At the DFT (r2SCAN) level, MgVF6 in C2/m (-2% biaxial strain in the (100) plane) shows a volume of 12.7 Å³/atom. According to MACE-MPA-0 (machine-learned potential), PtCoMnMg in F-43m (at the lattice parameters of MgMnRhPt) has a bulk modulus of 105 GPa. At the DFT-PBEsol level, Sr$_{2}$NCl in R-3m shows a lowest optical phonon at the zone centre (negative if imaginary) of 108.5 cm⁻¹. According to DFT-PBEsol, CaHg$_{2}$Ge in Fm-3m has a volume of 22.3 Å³/atom.